When MgRhIn4 (space group I4/mcm) is calculated with DFT-r2SCAN, the mass density is 7.50 g/cc, the formation energy ΔEcp relative to the most competing phases is 10 meV per atom, the atomization energy per atom is 3.09 eV per atom and the D(EF) is 0.43 per eV per atom.

We ran DFT-r2SCAN on ScNiSn (space group Pnma) and found that its mass density is 6.84 g/cc, its formation energy ΔEcp relative to the most competing phases is -2 meV per atom, its atomization energy per atom is 4.63 eV per atom and its D(EF) is 0.45 per eV per atom.

When the aluminum nitride AlN is calculated with DFT-r2SCAN, the mass density is 3.28 g/cc, the formation energy ΔEcp relative to the most competing phases is -1634 meV per atom and the atomization energy per atom is 5.83 eV per atom. Experiment gives it a density of 3.26 g/cm³ (hexagonal, theoretical) and a cohesive energy of 5.76 eV per atom (heats of formation).

We ran DFT-r2SCAN on the niobium carbide Nb3C2 (space group R-3m) and found that its mass density is 7.75 g/cc, its formation energy ΔEcp relative to the most competing phases is 16 meV per atom, its atomization energy per atom is 7.54 eV per atom and its D(EF) is 0.34 per eV per atom.

When the barium palladium silicide BaPdSi3 (space group I4mm) is calculated with DFT-PBEsol, the mass density is 5.65 g/cc, the formation energy ΔEcp relative to the most competing phases is -53 meV per atom and the D(EF) is 0.34 per eV per atom.

When the cesium copper titanium selenide CsCu3TiSe4 (space group P21/m) is calculated with DFT-r2SCAN, the mass density is 5.07 g/cc, the formation energy ΔEcp relative to the most competing phases is -15 meV per atom and the atomization energy per atom is 3.90 eV per atom.

We ran DFT-r2SCAN on Sc3Rh4Cu (space group R-3m) and found that its mass density is 8.21 g/cc, its formation energy ΔEcp relative to the most competing phases is -3 meV per atom, its atomization energy per atom is 5.56 eV per atom and its D(EF) is 0.39 per eV per atom.

We ran r2SCAN+rVV10 on AgGa5Te8 (space group P-42m) and found that its mass density is 5.71 g/cc, its formation energy ΔEcp relative to the most competing phases is 6 meV per atom and its atomization energy per atom is 3.09 eV per atom.

We ran DFT-r2SCAN on full-Heusler GeMnRh2 and found that its mass density is 10.07 g/cc, its formation energy ΔEcp relative to the most competing phases is -15 meV per atom, its atomization energy per atom is 5.08 eV per atom and its D(EF) is 0.28 per eV per atom.

We ran DFT-r2SCAN on intermetallic MgTiPt2 (space group P4/mmm) and found that its mass density is 12.41 g/cc, its formation energy ΔEcp relative to the most competing phases is -12 meV per atom, its atomization energy per atom is 5.41 eV per atom and its D(EF) is 0.36 per eV per atom.

We ran r2SCAN+U on the bismuth manganese oxide BiMn2O6 (space group P-31m) and found that its mass density is 6.87 g/cc and its formation energy ΔEcp relative to the most competing phases is -12 meV per atom.

We ran DFT-r2SCAN on SbSc3Te2 (space group Immm) and found that its mass density is 5.55 g/cc, its formation energy ΔEcp relative to the most competing phases is 42 meV per atom, its atomization energy per atom is 4.44 eV per atom and its D(EF) is 0.64 per eV per atom.